First-principles data

HSE06 predicts that Al on Hf's site next to Sn on Hf's site in monoclinic HfO2 (P21/c) (charge 0, spin 1/2, about C1 symmetry, nucleus: O with 1 Al at 1.85 Å and 2 Hf at 2.04 to 2.13 Å, 2.64 Å from the atom with the most spin) (remark: a lower, rearranged state exists) has a p-orbital spin population in the atom's PAW sphere of 0.030 electrons.